Simulation summary

r2SCAN+SOC gives ordered Hf0.5Zr0.5Au (space group P4mm) a DOS within ~0.2 eV of E_F of 0.498 states/eV per atom and a mean carrier speed at the Fermi energy of 4.639 10⁵ m/s.
DFT (r2SCAN) predicts that antiperovskite Ca3SnO (remark: doubtful: the gap is so narrow that the bands may be crossed or inverted) has a calculated energy gap of 0.14 eV.
hybrid DFT (HSE06) gives CaLa2GeN (space group P4/mmm) (in the unit cell of CaLa2SnN) a DOS within ~0.2 eV of E_F of 0.346 states/eV per atom.
DFT (r2SCAN) gives GeSe2O6 (space group P21/c) ((100) biaxial strain, ε = -1%) a maximum distance from O to its first-shell neighbors of 1.903 Å and a strain component in the direction normal to (100) of 0.388 %.
BLYP predicts that SrMg6In2 (space group P4/mmm) has a calculated energy gap of 0.00 eV.
DFT (r2SCAN) predicts that ScYInGa (space group P4mm) (in the unit cell of LaYInGa) has a phonon-limited basal-plane resistivity at room temperature of 55.17 uOhm cm, a phonon-limited electrical resistivity ρ_c at room temperature of 62.65 uOhm cm, a dimensionless electron–phonon coupling λ_el-ph of 0.689 and an electronic mean free path ℓ at room temperature of 3.174 nm.
SG4 predicts that wurtzite beryllium oxide (uniaxial strain ∥ [1-100]: +2%, transverse dimensions constant) has a calculated energy gap of 7.19 eV. Experiment gives unstrained BeO (P63mc) a band gap of 10.6 eV.
hybrid DFT (HSE06) gives β-MoB (space group Cmcm) (+1% biaxial strain in the (010) plane, other dimensions held) a minimum optical phonon frequency ω_min at the Γ point (imaginary modes negative) of 196.6 cm-1.